| Formula | Case | Functional | dNN(Sc–O) at q = +1 [angstrom] | off-centre displacement of the Sc atom at charge +1 [angstrom] | dNN(Sc–O) at q = -1 [angstrom] | off-centre displacement of the Sc atom at charge -1 [angstrom] |
|---|---|---|---|---|---|---|
| tetragonal zirconium dioxide | substitutional Sc on the Zr site | DD-RSH-CAM | 2.01 | 0.29 | 2.08 | 0.00 |